First-principles data

When NiAl(110) bonded to SnO₂(110) is calculated with r2SCAN+rVV10 (remark: this method failed its lab check), the work of separation is 1.63 J/m², the work of adhesion (at most twice the metal's surface energy) is 1.63 J/m² and the contact angle is 101 degrees.
When a film of MgF₂(110) [P4₂/mnm] on GeTe(112̄0) [R3m] is calculated with r2SCAN+rVV10, the work of separation is 0.24 J/m², the shortest distance across is 2.68 Å and the interface dipole is 0.14 eV.
We ran r2SCAN+rVV10 on P42/mnm Ti2N(110) on C2/c Y2GeO5(20-1) (remark: this method failed a lab check: work of separation) and found that its work of separation is 2.70 J/m².
When GdSi2 on SiGe(110) is calculated with r2SCAN with HSE06 band edges (remark: 4f levels left out), the electron barrier is 0.91 eV and the hole barrier is 0.12 eV.